Simulation summary

Within r²SCAN+U, a disordered solid solution of V₀.₂₅Ti₀.₇₅O₂ (space group Pnma) is found to have an average sphere-integrated spin moment magnitude per V atom of 0.77 Bohr magnetons. Within HSE06, the (100) facet of Al₂V₄O₉ (space group C2/c) (top layer Al₂O₃, then O, from the bulk band edges) is found to have a valence band maximum below the vacuum level of 6.86 eV. A self-trapped hole in Ba4O3 (space group P-43m) was studied in r²SCAN+rVV10 (remark: no self-trapped carrier was found), where its stabilisation energy of the self-trapped state equals 0.00 eV. Within r²SCAN with HSE06 band edges, F on O's site in Al2Mo3O12 (space group Pbcn) (site 8d at 0.24 0.18 0.49) is found to have a zero-phonon transition energy for hole capture by the q = 0 defect of 3.67 eV, a relaxation energy E_rel (hole capture, initial charge 0) of 1.42 eV, an average phonon energy for hole capture in charge state 0 of 68 meV, a Huang–Rhys factor (lower bound) for hole capture in the 0 charge state of 20.7, a ΔEb (classical, nonradiative hole capture, q = 0) of 0.89 eV and an Eem (radiative h⁺ capture, initial charge 0) of 2.25 eV.